Simulation summary

compound & space group & method & result \\
\hline
Au1 Ca1 Se1 Te2 Y1 & Cmcm & r²SCAN+rVV10 & electric field gradient (EFG) V$_{zz}$ at tellurium nuclei 27.0 ×10²¹ V/m²; EFG asymmetry (Te) 0.01; electric field gradient (EFG) V$_{zz}$ at selenium nuclei -13.9 ×10²¹ V/m²; EFG asymmetry (Se) 0.53 \\
MnIrSe4 & P2/m & HSE06 hybrid DFT & calculated E$_{gap}$ 0.00 eV \\
C$_{15}$H$_{14}$Br$_2$N$_2$O$_3$ & P$\bar{1}$ & r²SCAN+rVV10 & enthalpy of formation -0.16 eV/atom \\
Ag2 Br8 Mn1 Rb3 & P$\bar{3}$m1 & r²SCAN+U+rVV10 & magnetic moment per atom 0.29 μB per atom \\